Computed values

| formula | symmetry | theory | volume [Å^3/atom] |
|---|---|---|---|
| Pt2Cu4Al9 | P-3m1, no. 164 | SevenNet-0 (machine-learned potential) | 15.4 |
| cubic KOsO3 | - | r2SCAN | 11.7 |